Calculated properties

amorphous In-Zn oxide (In:Zn = 1:5), Zn atom (bonded to 4 O at 1.97 to 2.00 Å), defect-free, quenched sample 3
functional: HSE06 on r2SCAN geometries
remark: such values missed their lab check; a learned potential made the glass
C_Q (e²qQ/h) of ⁶⁷Zn: 5.1 MHz